gas-phase dissociation CoCl2(SMe2) → CoCl2 + Me2S / r2SCAN-D4//ωB97X-D3(BJ) (remark: not checked against measurements) / dissociation energy at 0 K 1.08 eV
RhCl + F channel of gas-phase RhFCl dissociation / ωB97M-V//ωB97X-D3(BJ) (remark: not checked against measurements) / dissociation energy at 0 K 3.92 eV
gas-phase dissociation SiH3(tBu) → SiH2(tBu) + H / PBE0-D3(BJ)//ωB97X-D3(BJ) (remark: not checked against measurements) / dissociation energy at 0 K 3.73 eV
gas-phase dissociation AlH2Ph → AlHPh + H / r2SCAN-D4//ωB97X-D3(BJ) (remark: not checked against measurements) / dissociation energy at 0 K 3.46 eV
gas-phase dissociation LuMe2 → LuMe + CH3 / B2GP-PLYP-D3(BJ)//ωB97X-D3(BJ) (remark: not checked against measurements) / dissociation energy at 0 K 2.00 eV
NbCl + O channel of gas-phase NbOCl dissociation / B2GP-PLYP-D3(BJ)//ωB97X-D3(BJ) (remark: not checked against measurements) / dissociation energy at 0 K 7.73 eV
gas-phase dissociation SiCl2(SMe) → SiCl2 + SMe / PBE0-D3(BJ)//ωB97X-D3(BJ) (remark: not checked against measurements) / dissociation energy at 0 K 2.08 eV
the gas-phase dissociation CFClBr2 → CClBr2 + F / B2GP-PLYP-D3(BJ)//ωB97X-D3(BJ) (remark: not checked against measurements) / dissociation energy at 0 K 4.34 eV
CF$_3$CH$_2$OCF$_2$CHF$_2$ → CHF$_2$CF$_2$O + CF$_3$CH$_2$ (gas phase), parent molecule: 1,1,2,2-tetrafluoroethyl 2,2,2-trifluoroethyl ether / ωB97M-V//ωB97X-D3(BJ) (remark: not checked against measurements) / dissociation energy at 0 K 3.92 eV
RhF + O channel of gas-phase RhOF dissociation / r2SCAN-D4//ωB97X-D3(BJ) (remark: not checked against measurements; an electronic state is unsure) / dissociation energy at 0 K 4.53 eV
SF$_2$Br + F channel of gas-phase SF$_3$Br dissociation / r2SCAN-D4//ωB97X-D3(BJ) (remark: not checked against measurements) / dissociation energy at 0 K 3.65 eV
gas-phase dissociation HfCl3(acac) → HfCl3 + acac, acac: acetylacetonato / PBE0-D3(BJ)//ωB97X-D3(BJ) (remark: not checked against measurements) / dissociation energy at 0 K 5.46 eV
AsFCl + Cl channel of gas-phase AsFCl$_2$ dissociation / B2GP-PLYP-D3(BJ)//ωB97X-D3(BJ) (remark: not checked against measurements) / dissociation energy at 0 K 3.25 eV
gas-phase dissociation ZnMe(OH) → Zn(OH) + CH3 / CCSD(T)//ωB97X-D3(BJ) (remark: not checked against measurements) / dissociation energy at 0 K 3.33 eV
the gas-phase dissociation SO2(OH) → SO(OH) + O / r2SCAN-D4//ωB97X-D3(BJ) (remark: not checked against measurements) / dissociation energy at 0 K 4.02 eV
Si(OH)$_2$ + H channel of gas-phase SiH(OH)$_2$ dissociation / r2SCAN-D4//ωB97X-D3(BJ) (remark: not checked against measurements) / dissociation energy at 0 K 1.95 eV
the gas-phase dissociation Hnacnac → CH3NHC(CH2)CHC(CH3)NCH3 + H, parent molecule: N,N'-dimethyl-2,4-pentanediimine (enamine) / ωB97M-V//ωB97X-D3(BJ) (remark: not checked against measurements) / dissociation energy at 0 K 3.72 eV
gas-phase dissociation Ir(iPr-amd)(CO)2 → Ir(iPr-amd)(CO) + CO, iPr-amd: N,N'-diisopropylacetamidinato / PBE0-D3(BJ)//ωB97X-D3(BJ) (remark: not checked against measurements) / dissociation energy at 0 K 3.03 eV
the gas-phase dissociation MoCp(NH2)2 → Mo(NH2)2 + Cp / ωB97M-V//ωB97X-D3(BJ) (remark: not checked against measurements; a ground state's spin is unsure) / dissociation energy at 0 K 3.45 eV
gas-phase dissociation Mo(PMe3)2 → Mo(PMe3) + PMe3 / ωB97M-V//ωB97X-D3(BJ) (remark: not checked against measurements; a ground state's spin is unsure) / dissociation energy at 0 K 1.09 eV
the gas-phase dissociation InCl2(NH2) → InCl(NH2) + Cl / ωB97M-V//ωB97X-D3(BJ) (remark: not checked against measurements) / dissociation energy at 0 K 3.88 eV
the gas-phase dissociation InClBr → InBr + Cl / B2GP-PLYP-D3(BJ)//ωB97X-D3(BJ) (remark: not checked against measurements) / dissociation energy at 0 K 1.81 eV
gas-phase dissociation Te(tBu)2 → Te(tBu) + tBu / B2GP-PLYP-D3(BJ)//ωB97X-D3(BJ) (remark: not checked against measurements) / dissociation energy at 0 K 1.93 eV
ReO$_2$F$_2$ + F channel of gas-phase ReO$_2$F$_3$ dissociation / ωB97M-V//ωB97X-D3(BJ) (remark: not checked against measurements) / dissociation energy at 0 K 3.99 eV
the gas-phase dissociation C2H3Cl → CHCl + CH2, parent molecule: chloroethylene / B2GP-PLYP-D3(BJ)//ωB97X-D3(BJ) (remark: not checked against measurements; a ground state's spin is unsure) / dissociation energy at 0 K 7.06 eV
loss of one Ag atom from Ag(OH) to give OH in the gas phase / CCSD(T)//ωB97X-D3(BJ) (remark: not checked against measurements) / dissociation energy at 0 K 2.39 eV
gas-phase dissociation SiMe2(OSiMe3)2 → (CH3)3SiOSi(CH3)2OSi(CH2)(CH3)2 + H, parent molecule: octamethyltrisiloxane / r2SCAN-D4//ωB97X-D3(BJ) (remark: not checked against measurements) / dissociation energy at 0 K 4.10 eV
SnH$_3$ + F channel of gas-phase SnH$_3$F dissociation / B2GP-PLYP-D3(BJ)//ωB97X-D3(BJ) (remark: not checked against measurements) / dissociation energy at 0 K 5.00 eV
Cu(CO) + Cl channel of gas-phase CuCl(CO) dissociation / PBE0-D3(BJ)//ωB97X-D3(BJ) (remark: not checked against measurements) / dissociation energy at 0 K 4.90 eV
gas-phase dissociation In(vinyl)3 → In(vinyl)2 + C2H3 / B2GP-PLYP-D3(BJ)//ωB97X-D3(BJ) (remark: not checked against measurements) / dissociation energy at 0 K 3.09 eV
Sb(CF$_3$)Cl$_2$ → SbCl$_2$ + CF$_3$ (gas phase) / B2GP-PLYP-D3(BJ)//ωB97X-D3(BJ) (remark: not checked against measurements) / dissociation energy at 0 K 2.20 eV
AsHBr + H channel of gas-phase AsH$_2$Br dissociation / r2SCAN-D4//ωB97X-D3(BJ) (remark: not checked against measurements) / dissociation energy at 0 K 2.85 eV